DFT-PBE gives Na2Bi2S3Te(010) surface (space group Cm, No. 8) (10.4 Å thick film) an E_vac − E_VBM of 4.73 eV.

PBE+D3(BJ) predicts that delafossite CuInO2(11-20) surface (space group R-3m, No. 166) (9.9 Å thick film) has an electron affinity (EA) of 4.22 eV.

MACE-MPA-0 (machine-learned potential) predicts that E-phase TiNiSi(001) surface (14.1 Å thick film) has a specific surface energy of 2.47 J/m^2.

PBE+D3(BJ) predicts that a neutral Li vacancy in LiBiCl2Br2 (space group Cmmm) (24-atom cell) (remark: doubtful: the moment doesn't fit the electron count, so bands are partly filled on this k-mesh) has a net μ_spin per cell of 0.873 μ_B and a maximum local spin moment of 0.098 μ_B.